| Formula | Case | Method | Remark | Result |
|---|---|---|---|---|
| product complex of the vapor-phase ligand redistribution WH3Cl2 + AlH3 → WH4Cl + AlH2Cl | S = 1/2 | ωB97X-D3(BJ) | - | scissile W–Cl bond distance 4.13 Å; MBO(W–Cl) for the bond broken during the reaction 0.02; scissile Al–H bond distance 1.81 Å; MBO(Al–H) for the bond broken during the reaction 0.35; W-H internuclear distance for the bond formed in going from reactants to products 1.76 Å; Mayer bond order for the tungsten–hydrogen bond established in the course of the reaction 0.64 |
| bare InP(110) surface | reaction Zn(CH3)2(g) → ZnCH3* + CH3* (dissociative adsorption; ZnCH3 goes to the P atom and CH3 to the In atom) at two top atoms that face each other across a trough (bare In and bare P), lateral cell area of 1.47 nm² | r²SCAN+rVV10 | - | Zn-P bond length of the newly formed bond in the product 2.28 Å; C-In bond length of the newly formed bond in the product 2.22 Å |
| Y-substituted anatase TiO2 with 2 Y on the Ti sublattice and 1 vacancy on the O sublattice per 8 f.u. | space group P1, fully optimized lattice, most stable atomic arrangement found, axes referred to ideal anatase with a ≤ b | DFT-LDA | the same calculation in r2SCAN+rVV10 missed its lab check; the anatase cell is probably only metastable; the anatase cell may be better seen as another phase, as it has trigonal-prismatic sites; the anatase cell is partly reconstructed | a-axis soft-mode frequency 436 cm⁻¹; soft TO mode frequency for E ∥ c 256 cm⁻¹; soft-mode fraction of the ionic dielectric constant along c 0.09 |
| a free-standing (100) film of 6 cation layers cut from cubic (Fm-3m) ZrO2 | with 2 H2O taken up on each face per 26 Å² cell | r²SCAN+rVV10 | not checked against measurements; the film left that phase as it relaxed, and what it became depends on the search; sensitive to the arrangement of H | mean d(cation–OH) for OH bonded to 2 cations on the face with higher E_vac 2.21 Å; mean QTAIM charge of OH bonded to 2 cations at the surface with the higher vacuum energy level -0.68 e |